According to PET-MAD-S 1.6 (machine-learned potential), SiGe in P3m1 (at 3 GPa) has a lowest q = 0 optical phonon frequency ν_opt (minus sign if imaginary) of 60.15 cm^-1.